Simulation summary

Calculations on Hf0.5Zr0.5O2 (polar orthorhombic, No. 29) doped with La and W on 12.5% and 6.25% of the cation sites respectively (zero stress, one Hf13Zr13La4W2O64 SQS supercell, coherent switching path through the t-phase) with PBEsol (remark: not checked against measurements) yield a switching barrier of 11.8 meV per formula unit, an energy of the reversed state relative to the start, with the dopants left in place of -4.0 meV per formula unit and a spontaneous polarization (half the charge switched along c) of 40.5 μC/cm². Calculations on the reaction O-H* + Ta(OEt)5 → O-Ta(OEt)4* + EtOH (first ligand exchange) on OH-terminated α-cristobalite SiO2(101) with 4.9 OH nm⁻² as single silanols (1.63 nm² supercell) with r2SCAN+rVV10 yield a length of the new Ta-O bond in the product of 1.99 Å.